Q: What does DFT (r2SCAN) give for NaAcO2 [R-3m, rhombohedral]?
A: The V/N is 17.5 Å³/atom.

Q: What does DFT (r2SCAN) give for AgGaSnSe4 [I-4]?
A: The V/N is 27.5 Å³/atom.